- BeS2Zn in P-4m2, temperature: 300: r²SCAN+rVV10 c-axis lattice thermal conductivity at room temperature from the Boltzmann transport equation with r2SCAN 21.85 W/(m K)
- Cs2PdSn2Te9Tl2 in Fmmm, temperature: 300: r²SCAN+rVV10 c-axis lattice thermal conductivity at room temperature from the Boltzmann transport equation with r2SCAN 0.47 W/(m K)
- CdP2Sn in P-4m2, temperature: 300: r²SCAN+rVV10 c-axis lattice thermal conductivity at room temperature from the Boltzmann transport equation with r2SCAN 17.01 W/(m K); vs experiment: CdP2Sn (chalcopyrite, I-42d): thermal conductivity = 14 W/(m K) (300 K)
- BaAu2SiTe4 in I222, temperature: 300: r²SCAN+rVV10 c-axis lattice thermal conductivity at room temperature from the Boltzmann transport equation with r2SCAN 0.53 W/(m K)